Simulation summary

Within PBEsol on HSE06 geometries, the vacancy-F pair (V_Si–F_i) in 4H-SiC (space group P63mc) (4H polytype, charge -2, spin 1/2, on the quasi-cubic site of Si, about Cs symmetry, nucleus: C with 4 Si at 1.87 to 1.90 Å, 2.94 Å from the atom with the most spin, mean of 2 alike) is found to have an isotropic ¹³C hyperfine coupling a of 5.13 MHz, an axial ¹³C hyperfine coupling b (A∥ = a + 2b) of 1.36 MHz and a net spin on the atom (in its Voronoi cell) of 0.010 electrons.